DFT results

| formula | space group | case | functional | remark | result |
|---|---|---|---|---|---|
| monoclinic HfO2 | No. 14 | complex of a F dopant on an O site and a H interstitial defect (F_O–H_i), charge -1, spin 1/2, on the O site with 3 Hf at a mean 2.08 Å, about C1 symmetry, nucleus: O with 4 Hf at 2.12 to 2.28 Å, 2.12 Å from the atom with the most spin | HSE06 | this charge is never the stable one | isotropic ¹⁷O hyperfine coupling a -4.98 MHz; axial ¹⁷O hyperfine coupling b (A∥ = a + 2b) -5.77 MHz; quadrupole coupling eQVzz/h of ¹⁷O 0.49 MHz; field-gradient asymmetry η 0.73; net spin on the atom (in its Voronoi cell) 0.082 electrons; net s spin on the atom (in its PAW sphere) 0.001 electrons |
| low quartz (SiO2) | - | complex of a C dopant on an O site and a F interstitial defect (C_O–F_i), charge 0, spin 1/2, about C1 symmetry, nucleus: O with 2 Si at 1.61 to 1.62 Å, 2.74 Å from the atom with the most spin | DD-PBE0 on HSE06 geometries | - | isotropic ¹⁷O hyperfine coupling a -9.27 MHz; axial ¹⁷O hyperfine coupling b (A∥ = a + 2b) -2.04 MHz; quadrupole coupling eQVzz/h of ¹⁷O -5.25 MHz; net spin on the atom (in its Voronoi cell) 0.012 electrons |
| cubic Y2O3 | No. 206 | N dopant on an O site (N_O), charge 0, spin 1/2, about C1 symmetry, nucleus: O with 4 Y at 2.25 to 2.34 Å, 2.95 Å from the atom with the most spin | r2SCAN on HSE06 geometries | in a test radical the isotropic part was over 25% off the all-electron value | isotropic ¹⁷O hyperfine coupling a -4.14 MHz; axial ¹⁷O hyperfine coupling b (A∥ = a + 2b) -3.44 MHz |
| theta-Al2O3 | - | aluminum–oxygen divacancy (V_Al–V_O), charge 0, spin 1/2, on the Al site with 4 O at a mean 1.77 Å and the O site with 3 Al at a mean 1.83 Å, about Cs symmetry, nucleus: O with 4 Al at 1.81 to 2.03 Å, 2.61 Å from the atom with the most spin, mean of 2 alike | HSE06 | - | isotropic ¹⁷O hyperfine coupling a -7.38 MHz; axial ¹⁷O hyperfine coupling b (A∥ = a + 2b) -5.52 MHz; quadrupole coupling eQVzz/h of ¹⁷O -0.99 MHz; field-gradient asymmetry η 0.61; net spin on the atom (in its Voronoi cell) 0.029 electrons; net s spin on the atom (in its PAW sphere) 0.001 electrons |
| InGaZnO4 | P2/m | Se on O's site, Ga and Zn ordered in rows, charge +3, spin 1/2, on the O site with 1 Ga and 3 In at a mean 2.15 Å, about C1 symmetry, nucleus: O with 1 Zn at 2.00 Å, 2 In at 2.18 to 2.19 Å and 1 Se at 2.28 Å, 2.28 Å from the atom with the most spin | PBEsol on HSE06 geometries | this charge is never the stable one | isotropic ¹⁷O hyperfine coupling a -81.5 MHz; axial ¹⁷O hyperfine coupling b (A∥ = a + 2b) -43.7 MHz; quadrupole coupling eQVzz/h of ¹⁷O -3.80 MHz; net spin on the atom (in its Voronoi cell) 0.285 electrons |
| rutile SnO2 | No. 136 | complex of a N dopant on an O site and a H interstitial defect (N_O–H_i), charge +1, spin 1/2, about Cs symmetry, nucleus: O with 1 H at 0.98 Å and 3 Sn at 2.16 to 2.24 Å, 2.72 Å from the atom with the most spin | DD-PBE0 on HSE06 geometries | a lower, rearranged state exists | isotropic ¹⁷O hyperfine coupling a 5.34 MHz; axial ¹⁷O hyperfine coupling b (A∥ = a + 2b) -0.38 MHz; quadrupole coupling eQVzz/h of ¹⁷O -4.78 MHz; net spin on the atom (in its Voronoi cell) -0.004 electrons |
| Si2N2O | No. 36 | P dopant on a Si site (P_Si), charge 0, spin 1/2, about C1 symmetry, nucleus: O with 1 Si at 1.65 Å and 1 P at 1.69 Å, 1.69 Å from the atom with the most spin | PBEsol on HSE06 geometries | this charge is never the stable one | isotropic ¹⁷O hyperfine coupling a -121 MHz; axial ¹⁷O hyperfine coupling b (A∥ = a + 2b) -24.8 MHz; quadrupole coupling eQVzz/h of ¹⁷O -5.58 MHz; net spin on the atom (in its Voronoi cell) 0.164 electrons |
| rutile TiO2 | - | complex of an Al dopant on a Ti site and the O vacancy (Al_Ti–V_O), charge +2, spin 1/2, about C1 symmetry, nucleus: O with 2 Ti at 1.89 to 2.07 Å and 1 Al at 1.90 Å, 2.57 Å from the atom with the most spin | PBEsol on HSE06 geometries | - | isotropic ¹⁷O hyperfine coupling a -4.13 MHz; axial ¹⁷O hyperfine coupling b (A∥ = a + 2b) -8.93 MHz; quadrupole coupling eQVzz/h of ¹⁷O -1.66 MHz; net spin on the atom (in its Voronoi cell) 0.056 electrons |
| bixbyite In2O3 | No. 206 | F interstitial defect (F_i), charge 0, spin 1/2, about C1 symmetry, nucleus: O with 4 In at 2.14 to 2.23 Å, 2.67 Å from the atom with the most spin | HSE06 | - | isotropic ¹⁷O hyperfine coupling a -11.2 MHz; axial ¹⁷O hyperfine coupling b (A∥ = a + 2b) -10.8 MHz; quadrupole coupling eQVzz/h of ¹⁷O 1.02 MHz; field-gradient asymmetry η 0.88; net spin on the atom (in its Voronoi cell) 0.059 electrons; net s spin on the atom (in its PAW sphere) 0.002 electrons |
| hafnon (HfSiO4) | - | antisite Si on the Hf sublattice (Si_Hf), charge +2, spin 1, about C1 symmetry, nucleus: O with 1 Si at 1.64 Å and 2 Hf at 2.15 to 2.23 Å, 4.46 Å from the atom with the most spin | r2SCAN on HSE06 geometries | a lower, rearranged state exists; in a test radical the isotropic part was over 25% off the all-electron value | isotropic ¹⁷O hyperfine coupling a -10.9 MHz; axial ¹⁷O hyperfine coupling b (A∥ = a + 2b) -10.1 MHz |
| tetragonal SrTiO3 | No. 140 | Al dopant on a Ti site (Al_Ti), charge 0, spin 1/2, about C1 symmetry, nucleus: O with 1 Al at 1.92 Å, 1 Ti at 2.16 Å and 3 Sr at 2.75 to 2.81 Å, with the most spin | DD-PBE0 on HSE06 geometries | this charge is never the stable one; some of the distortion may be the host's own | isotropic ¹⁷O hyperfine coupling a -32.3 MHz; axial ¹⁷O hyperfine coupling b (A∥ = a + 2b) -97.3 MHz; quadrupole coupling eQVzz/h of ¹⁷O -11.3 MHz; net spin on the atom (in its Voronoi cell) 0.641 electrons |
| zincite (ZnO) | - | P dopant on an O site (P_O), charge 0, spin 1/2, about C1 symmetry, nucleus: O with 4 Zn at 1.96 to 1.98 Å, 3.3 Å from the atom with the most spin | r2SCAN on HSE06 geometries | in a test radical the isotropic part was over 25% off the all-electron value | isotropic ¹⁷O hyperfine coupling a -11.3 MHz; axial ¹⁷O hyperfine coupling b (A∥ = a + 2b) -5.30 MHz |
| monoclinic ZrO2 | No. 14 | Cu dopant on a Zr site (Cu_Zr), charge 0, spin 1/2, about C1 symmetry, nucleus: O with 2 Zr at 2.08 to 2.11 Å and 1 O at 2.38 Å, with the most spin | r2SCAN on HSE06 geometries | in a test radical the isotropic part was over 25% off the all-electron value | isotropic ¹⁷O hyperfine coupling a -87.7 MHz; axial ¹⁷O hyperfine coupling b (A∥ = a + 2b) -113 MHz |
| rutile GeO2 | - | complex of a N dopant on an O site and a H interstitial defect (N_O–H_i), charge +1, spin 1/2, about Cs symmetry, nucleus: O with 3 Ge at 1.88 to 1.91 Å, 2.69 Å from the atom with the most spin, mean of 2 alike | PBEsol on HSE06 geometries | - | isotropic ¹⁷O hyperfine coupling a -1.17 MHz; axial ¹⁷O hyperfine coupling b (A∥ = a + 2b) -3.97 MHz; quadrupole coupling eQVzz/h of ¹⁷O 7.32 MHz; net spin on the atom (in its Voronoi cell) 0.021 electrons |
| beta-Ga2O3 | - | Cu dopant on a Ga site (Cu_Ga), charge -1, spin 1/2, on the Ga site with 6 O at a mean 2.00 Å, about C1 symmetry, nucleus: O with 3 Ga at 1.84 to 2.02 Å and 1 Cu at 2.21 Å, 2.21 Å from the atom with the most spin | r2SCAN on HSE06 geometries | in a test radical the isotropic part was over 25% off the all-electron value | isotropic ¹⁷O hyperfine coupling a -11.8 MHz; axial ¹⁷O hyperfine coupling b (A∥ = a + 2b) -4.95 MHz |
| HfZrO4 | Pc | interstitial O, polar orthorhombic phase, Hf and Zr in alternate (001) planes, charge -1, spin 1/2, about C1 symmetry, nucleus: O with 1 Zr at 2.05 Å and 2 Hf at 2.05 to 2.19 Å, 2.37 Å from the atom with the most spin | r2SCAN on HSE06 geometries | this charge is never the stable one; in a test radical the isotropic part was over 25% off the all-electron value | isotropic ¹⁷O hyperfine coupling a -5.30 MHz; axial ¹⁷O hyperfine coupling b (A∥ = a + 2b) -3.81 MHz |